When MgCN2 in R-3m is calculated with r2SCAN meta-GGA, the D<sub>calc</sub> is 2.46 g cm⁻³, the formation energy with respect to competing phases is -317 meV/atom and the atomization energy per atom is 5.48 eV per atom.
Experiment gives IrSbTe (P213) a density of 11.2 g/cm³ (pyrite type, 298 K, ordered, X-ray density). We ran r²SCAN+rVV10 on IrSbTe in P213 and found that its D<sub>calc</sub> is 11.06 g cm⁻³, its formation energy with respect to competing phases is -100 meV/atom and its atomization energy per atom is 4.78 eV per atom.
When Bi2SnS5 in C2/m is calculated with r²SCAN+rVV10, the D<sub>calc</sub> is 5.93 g cm⁻³, the formation energy with respect to competing phases is 56 meV/atom and the atomization energy per atom is 3.42 eV per atom.
We ran r²SCAN+rVV10 on Pd2Au2MoTe5 in P-1 and found that its D<sub>calc</sub> is 9.44 g cm⁻³, its formation energy with respect to competing phases is 47 meV/atom, its atomization energy per atom is 3.73 eV per atom and its DOS at the Fermi level is 0.30 per eV per atom.
When the indium boride In<sub>5</sub>B<sub>6</sub> in #12 is calculated with r2SCAN meta-GGA, the D<sub>calc</sub> is 5.67 g cm⁻³, the atomization energy per atom is 4.25 eV per atom and the DOS at the Fermi level is 0.251 per eV per atom.
We ran r²SCAN+U+rVV10 on the gallium vanadium oxide GaV<sub>2</sub>O<sub>4</sub> in #13 and found that its D<sub>calc</sub> is 5.26 g cm⁻³.
Experiment gives Cu2SiS3 (Cc) a density of 3.63 g/cm³ (low-temperature). We ran r2SCAN meta-GGA on monoclinic Cu<sub>2</sub>SiS<sub>3</sub> in #9 and found that its D<sub>calc</sub> is 3.99 g cm⁻³, its formation energy with respect to competing phases is 6 meV/atom and its atomization energy per atom is 4.10 eV per atom.
When Ti2Si in P63/mmc is calculated with r2SCAN meta-GGA, the D<sub>calc</sub> is 4.58 g cm⁻³, the atomization energy per atom is 5.34 eV per atom and the DOS at the Fermi level is 0.112 per eV per atom.
We ran r2SCAN meta-GGA on intermetallic Mg<sub>2</sub>HfV in #139 and found that its D<sub>calc</sub> is 5.73 g cm⁻³, its formation energy with respect to competing phases is 89 meV/atom, its atomization energy per atom is 3.53 eV per atom and its DOS at the Fermi level is 0.20 per eV per atom.
We ran r2SCAN meta-GGA on the copper silicide CuSi<sub>2</sub> in #63 and found that its D<sub>calc</sub> is 3.94 g cm⁻³, its formation energy with respect to competing phases is 43 meV/atom, its atomization energy per atom is 4.40 eV per atom and its DOS at the Fermi level is 0.13 per eV per atom.
When CaMgSc<sub>2</sub>Ti<sub>5</sub>V<sub>6</sub>N<sub>15</sub> in #5 is calculated with r2SCAN meta-GGA, the D<sub>calc</sub> is 5.13 g cm⁻³, the atomization energy per atom is 6.09 eV per atom and the DOS at the Fermi level is 0.167 per eV per atom.
We ran r2SCAN meta-GGA on Al<sub>2</sub>BN<sub>3</sub> in #4 (ISPIN = 1) and found that its D<sub>calc</sub> is 3.07 g cm⁻³ and its atomization energy per atom is 6.10 eV per atom.
We ran r2SCAN meta-GGA on the strontium tantalum copper arsenide SrTaCu<sub>2</sub>As<sub>3</sub> in #1 and found that its D<sub>calc</sub> is 6.54 g cm⁻³, its formation energy with respect to competing phases is 74 meV/atom and its atomization energy per atom is 4.30 eV per atom.
We ran r2SCAN meta-GGA on AlNbO4 in Pbcn and found that its D<sub>calc</sub> is 5.07 g cm⁻³ and its atomization energy per atom is 6.64 eV per atom.
We ran r²SCAN+U on Cr<sub>2</sub>Si<sub>5</sub>O<sub>12</sub> in #22 and found that its D<sub>calc</sub> is 2.78 g cm⁻³ and its formation energy with respect to competing phases is 82 meV/atom.
When intermetallic Ta<sub>3</sub>Bi<sub>5</sub> in #51 is calculated with r²SCAN+rVV10, the D<sub>calc</sub> is 11.75 g cm⁻³, the formation energy with respect to competing phases is 63 meV/atom, the atomization energy per atom is 4.66 eV per atom and the DOS at the Fermi level is 0.78 per eV per atom.
When the bismuth gold scandium oxide BiAuSc<sub>2</sub>O<sub>6</sub> in #65 is calculated with r²SCAN+rVV10, the D<sub>calc</sub> is 7.55 g cm⁻³, the formation energy with respect to competing phases is 4 meV/atom and the atomization energy per atom is 5.54 eV per atom.
When Zr<sub>7</sub>Mn<sub>2</sub>Ru<sub>2</sub>AlO<sub>2</sub> in #44 is calculated with r2SCAN meta-GGA, the D<sub>calc</sub> is 7.29 g cm⁻³, the formation energy with respect to competing phases is 37 meV/atom, the atomization energy per atom is 6.00 eV per atom and the DOS at the Fermi level is 0.54 per eV per atom.
When GaNbWS5 in P63mc is calculated with r²SCAN+rVV10, the D<sub>calc</sub> is 5.61 g cm⁻³, the formation energy with respect to competing phases is 98 meV/atom, the atomization energy per atom is 5.12 eV per atom and the DOS at the Fermi level is 0.07 per eV per atom.
We ran r2SCAN meta-GGA on the lithium beryllium zinc arsenide LiBe<sub>3</sub>ZnAs<sub>3</sub> in #160 (ISPIN = 1) and found that its D<sub>calc</sub> is 4.29 g cm⁻³ and its atomization energy per atom is 3.15 eV per atom.
When La<sub>12</sub>Cu<sub>5</sub>Si<sub>3</sub>BSe<sub>12</sub>S<sub>16</sub> in #1 is calculated with rev-vdW-DF2, the D<sub>calc</sub> is 5.20 g cm⁻³ and the formation energy with respect to competing phases is 22 meV/atom.
We ran r2SCAN meta-GGA on TiW2Fe in Fm-3m and found that its D<sub>calc</sub> is 13.39 g cm⁻³, its formation energy with respect to competing phases is 386 meV/atom, its atomization energy per atom is 6.07 eV per atom and its DOS at the Fermi level is 0.90 per eV per atom.
We ran r²SCAN+rVV10 on Ti<sub>2</sub>VTeSe<sub>4</sub> in #2 and found that its D<sub>calc</sub> is 5.64 g cm⁻³, its formation energy with respect to competing phases is 17 meV/atom and its atomization energy per atom is 4.67 eV per atom.
We ran r2SCAN meta-GGA on the thorium silver phosphide ThAg<sub>2</sub>P<sub>2</sub> in #164 and found that its D<sub>calc</sub> is 8.03 g cm⁻³, its formation energy with respect to competing phases is 2 meV/atom and its atomization energy per atom is 4.46 eV per atom.